Calculated properties

formula	symmetry	method	HSE06 bulk modulus [GPa]	shear modulus calculated with the HSE06 hybrid functional [GPa]	E (HSE06) [GPa]
Sc$_{2}$Cu$_{4}$Dy$_{2}$K$_{2}$S$_{9}$	C2/m	HSE06	61	36	91
HfMgS$_{2}$	P6$_{3}$/mmc	HSE06	115	73	181
CuPN2	I-42d	HSE06	214	112	286
TaHfN$_{3}$	R3c	HSE06	254	101	267
Ti$_{3}$Zn$_{4}$Ge$_{3}$O$_{16}$	P1	HSE06	170	79	204
Al$_{2}$Ga$_{2}$TcRe$_{3}$Si$_{4}$	P4mm	HSE06	224	179	424
Mg$_{3}$N$_{6}$Te$_{2}$	C2/m	HSE06	141	104	250
Pa$_{3}$AsN$_{4}$	Cmcm	HSE06	165	55	149